First-principles data

- Zr₂NbC₃ in P3̄m1, no. 164: DFT-r2SCAN ΔE_f -0.90 eV atom⁻¹
- Cs2PaCl6 in Fm-3m: r²SCAN+rVV10 ΔE_f -2.42 eV atom⁻¹
- Cs₄MgI₃Br₃ in R3c, no. 161: DFT-r2SCAN ΔE_f -1.80 eV atom⁻¹
- ZrMoGe in P4/nmm, no. 129: DFT-r2SCAN ΔE_f -0.58 eV atom⁻¹
- AuBr in Cmme: vdW-DF-cx ΔE_f -0.02 eV atom⁻¹ [lab value: AuBr (phase not stated): formation enthalpy = -14.2 kJ/mol (298 K)]
- PBr₃ in R3̄, no. 148: r²SCAN+D4 ΔE_f -0.39 eV atom⁻¹
- YCd₂SbO₆ in R3, no. 146: DFT-HSE06 ΔE_f -1.89 eV atom⁻¹
- TaWB₃ in Cmcm, no. 63: DFT-r2SCAN ΔE_f -0.57 eV atom⁻¹
- IrAs in Pnma: DFT-r2SCAN ΔE_f -0.18 eV atom⁻¹
- NaAlI₄ in P2₁2₁2₁, no. 19: r²SCAN+rVV10 ΔE_f -1.00 eV atom⁻¹
- K2In2Al3F13 in P-1: r²SCAN+rVV10 ΔE_f -3.36 eV atom⁻¹
- KScTe₂ in R3̄m, no. 166: DFT-PBEsol ΔE_f -1.25 eV atom⁻¹
- ScSn₃SbTe₃ in Pm3̄m, no. 221: r²SCAN+rVV10 ΔE_f -0.42 eV atom⁻¹
- SrCa₂I₆ in P3̄1m, no. 162: r²SCAN+rVV10 ΔE_f -1.85 eV atom⁻¹
- ThPtSi in I4₁md, no. 109: rev-vdW-DF2 ΔE_f -1.17 eV atom⁻¹
- NbSCl in P6₃mc, no. 186: vdW-DF-cx ΔE_f -1.36 eV atom⁻¹
- RaGaReN₄ in I4̄, no. 82: DFT-r2SCAN ΔE_f -0.58 eV atom⁻¹
- KThSe₄ in Cmmm, no. 65: r²SCAN+rVV10 ΔE_f -1.37 eV atom⁻¹
- BaSrInNbO₆ in F4̄3m, no. 216: DFT-r2SCAN ΔE_f -2.88 eV atom⁻¹
- Na₂O₂ in P6/m, no. 175: r²SCAN+rVV10 ΔE_f -1.14 eV atom⁻¹ [lab value: Na2O2 (P-62m): formation enthalpy = -510.9 kJ/mol (298 K)]
- KNa₄Sb₄ in Immm, no. 71: r²SCAN+rVV10 ΔE_f -0.41 eV atom⁻¹
- CdSnF₆ in R3̄, no. 148: DFT-r2SCAN ΔE_f -2.65 eV atom⁻¹
- CsCuZrCl₆ in R3m, no. 160: r²SCAN+rVV10 ΔE_f -1.89 eV atom⁻¹
- YGaBr in P3̄m1, no. 164: r²SCAN+rVV10 ΔE_f -1.43 eV atom⁻¹
- Cs₃Ag₃Sb₂ in R3̄m, no. 166: r²SCAN+rVV10 ΔE_f -0.42 eV atom⁻¹
- Sr2BiH in P4/nmm: DFT-r2SCAN ΔE_f -0.99 eV atom⁻¹
- Ni₂RhH₃ in I4/mmm, no. 139: DFT-r2SCAN ΔE_f 0.02 eV atom⁻¹
- ThRh₃C in Pm3̄m, no. 221: DFT-r2SCAN ΔE_f -0.44 eV atom⁻¹
- Li5Ir2PdPt2 in P-6m2: r²SCAN+rVV10 ΔE_f -0.38 eV atom⁻¹
- Cs₂Te₃ in Cmc2₁, no. 36: DFT-r2SCAN ΔE_f -0.92 eV atom⁻¹
- NaLi₃Ba₂As₃ in P6̄2m, no. 189: r²SCAN+rVV10 ΔE_f -0.88 eV atom⁻¹
- B₃N in P4̄m2, no. 115: DFT-r2SCAN ΔE_f -0.36 eV atom⁻¹